DFT results

La4YGa5 (space group P4/mmm), (101) surface, 10.8 Å film by LDA → electronic density of states near the Fermi level (within about 0.2 eV) 0.828 states/eV per atom
monoclinic MoSe$_{4}$Ta (space group Pm), 2D form, 3 monolayers by LDA → electronic density of states near the Fermi level (within about 0.2 eV) 0.568 states/eV per atom
tetragonal Fe$_{2}$Pt (001) surface (space group I4$_{1}$/amd), thickness t = 11.3 Å by r2SCAN → electronic density of states near the Fermi level (within about 0.2 eV) 0.839 states/eV per atom, spin polarization near the Fermi level -63.38 %, highest spin magnetic moment among all atomic sites 3.393 Bohr magnetons
ScTiCo2 (space group Fm-3m), (110) surface, 8.5 Å film by PBEsol → electronic density of states near the Fermi level (within about 0.2 eV) 0.736 states/eV per atom, highest spin magnetic moment among all atomic sites 0.000 Bohr magnetons
rhombohedral Mn$_{3}$Sb$_{2}$ (10-11) surface (space group R-3m), thickness t = 17.9 Å by PBEsol (remark: doubtful) → electronic density of states near the Fermi level (within about 0.2 eV) 0.572 states/eV per atom, spin polarization near the Fermi level 11.10 %, highest spin magnetic moment among all atomic sites 2.606 Bohr magnetons
hexagonal NNi$_{3}$ (11-20) surface (space group P6$_{3}$22), thickness t = 6.8 Å by r2SCAN → electronic density of states near the Fermi level (within about 0.2 eV) 0.678 states/eV per atom
hexagonal CFeN$_{2}$ (space group P6$_{3}$/mmc) by PBEsol (remark: not the ground state) → electronic density of states near the Fermi level (within about 0.2 eV) 0.555 states/eV per atom, spin polarization near the Fermi level -45.97 %, highest spin magnetic moment among all atomic sites 3.260 Bohr magnetons
tetragonal CN$_{4}$VZr$_{4}$ (110) surface (space group I4mm), thickness t = 6.8 Å by HSE06 → electronic density of states near the Fermi level (within about 0.2 eV) 0.163 states/eV per atom, spin polarization near the Fermi level -18.23 %, highest spin magnetic moment among all atomic sites 1.498 Bohr magnetons
hexagonal Au$_{2}$BiSn (11-20) surface (space group P-6m2), thickness t = 4.5 Å by BLYP → electronic density of states near the Fermi level (within about 0.2 eV) 0.442 states/eV per atom
LuSn2 (space group Cmcm), (001) surface, 10.6 Å film by HSE12 → electronic density of states near the Fermi level (within about 0.2 eV) 0.415 states/eV per atom
RhSiTi, (100)-oriented film, approximately 12 Å thick, with Ta on the outermost Ti sites by BEEF-vdW → electronic density of states near the Fermi level (within about 0.2 eV) 0.679 states/eV per atom
Sr3YZn4 (space group P4/mmm), (110) surface, 13.2 Å film by HSE06 → electronic density of states near the Fermi level (within about 0.2 eV) 0.711 states/eV per atom